Calculated properties

| Compound | Space group | System | Theory | Remark | Ordering energy ΔE_ord (CE of a machine-learned interatomic potential, with scaling to DFT) [meV per atom] |
|---|---|---|---|---|---|
| Sc3Rh4Cu | R-3m | pair: Cu Sc | PET-MAD, in a cluster expansion on structures that the potential relaxed and DFT didn't | not scaled to DFT | 17 |